Calculations on TiMoNi$_{4}$ in F$\bar{4}$3m, No. 216 with PBEsol yield a total magnetic moment per atom of 0.30 μB/atom.

With rev-vdW-DF2, we obtain for WMo3Se2Te6 in Cm (-1.5% uniaxial strain along [010]) a volume of 24.1 Å³ per atom.

Calculations on a two-dimensional structure of Bi$_{2}$InSbSe$_{6}$ with HSE06@PBE yield a theoretical direct band gap of 1.595 eV.

Calculations on Ga2AlAs3 in P3m1 with PBE yield a formation energy from the elements of -0.39 eV per atom.

Calculations on BaSrNiWO$_{6}$ in F$\bar{4}$3m, No. 216 with HSE06 yield a theoretical E$_{g}$ of 4.12 eV.

Calculations on Ag$_{2}$CO$_{3}$ in C2/m, No. 12 with PBE yield a mean distance between the Ag site and its first-shell neighbors of 2.622 Å.

Calculations on InGaAsSb in P3m1 (+3% shear strain between [0001] and [1-100]) with LDA (remark: doubtful: the gap is so narrow that the bands may be crossed or inverted) yield a theoretical direct band gap of 0.045 eV.

With PBEsol0, we obtain for BaPbSn$_{2}$S$_{4}$ in C2/m, No. 12 (+0.5% biaxial strain in the (010) plane) a theoretical direct band gap of 2.000 eV.

Calculations on K$_{2}$Na$_{2}$OI$_{2}$ in I4/mmm, No. 139 with r2SCAN+rVV10 yield a volume of 30.0 Å³ per atom.

With rev-vdW-DF2, we obtain for Al$_{2}$B$_{4}$N$_{5}$P in P3m1, No. 156 (remark: doubtful: the gap is so narrow that the bands may be inverted) a CBM effective mass of 0.19 m0.

Calculations on a two-dimensional structure of Hf$_{3}$ZrSe$_{7}$Te with PBE (remark: doubtful) yield a density of electronic states g(E) within roughly 0.2 eV on either side of the Fermi level of 0.100 states/eV per atom.

As measured, CaTiO3 (Pnma) has a band gap of 3.4 eV (ceramic, approximate). With HSE06+D3(BJ)-ATM, we obtain for cubic CaTiO3 in Pm-3m a theoretical E$_{g}$ of 3.39 eV.

Calculations on NbSn$_{2}$S$_{3}$Se$_{3}$ in P3m1, No. 156 with rev-vdW-DF2 yield a formation energy from the elements of -0.58 eV per atom.

As measured, MnCo2Ge (Fm-3m) has a saturation moment per atom of 1.27 μB (magnetisation measurement). Calculations on full-Heusler MnCo$_{2}$Ge with PBEsol yield a total magnetic moment per atom of 1.25 μB/atom.

With PBE, we obtain for Sr$_{3}$FeWO$_{7}$ in I4mm, No. 107 (+5.4% shear strain between [001] and [110]) a largest local magnetic moment (spin contribution) of 3.307 μB, a total energy per atom referenced to zero strain of 6.450 meV per atom and a shearing stress of 2.760 GPa.

With PBEsol, we obtain for HfZr$_{2}$MoF$_{12}$ in R$\bar{3}$m, No. 166 a volume of 17.6 Å³ per atom.

Experimentally, Al (Fm-3m) has a bulk modulus of 75.2 GPa. Calculations on dhcp Al in P6$_{3}$/mmc, No. 194 with PBEsol yield an incompressibility of 82 GPa.

With PBEsol, we obtain for ReTcB$_{4}$ in C2/m, No. 12 (+0.75% biaxial strain in the (001) plane) a density of electronic states g(E) within roughly 0.4 eV on either side of the Fermi level of 0.222 states/eV per atom, a total energy per atom referenced to zero strain of 2.505 meV per atom and an average in-plane normal stress (+ tensile, − compressive) of 6.104 GPa.

Calculations on ordered Cd$_{0.8}$Hg$_{0.2}$S in P6$_{3}$mc, No. 186 with PBE+D3 (remark: doubtful: it includes the strain energy of another functional's geometry) yield an E − E(P3m1 order, 20% unlike pairs) of 0.043 meV per atom.

Calculations on GeSi5 in I-4m2 (at 1 GPa) with PBE0@PBE yield a theoretical E$_{g}$ of 1.67 eV.

With rigid-ion Morse (force field), we obtain for CaSrZr$_{2}$O$_{6}$ in Amm2, No. 38 a volume of 14.3 Å³ per atom.

Calculations on BaSrZr$_{2}$O$_{6}$ in P4/mmm, No. 123 with PBEsol yield a volume of 14.4 Å³ per atom.

Calculations on InAlPAs in P3m1 (-2.4% biaxial strain in the (0001) plane, other dimensions held) with PBE yield a total energy per atom referenced to zero strain of 14.41 meV per atom and an average in-plane normal stress (+ tensile, − compressive) of -4.050 GPa.

Calculations on Al$_{3}$SbPAs in P3m1, No. 156 with PBE (remark: doubtful) yield a CBM effective mass of 0.14 m0.